compound & space group & theory & refractive index at 589 nm (at 45° from c) & refractive index at 589 nm (at 42° from a) & refractive index at 589 nm (along b) \\
\hline
C10H18N2S2 & C2/c & r2SCAN+rVV10 shifted to the HSE06 gap & 1.67 & 1.80 & 2.03 \\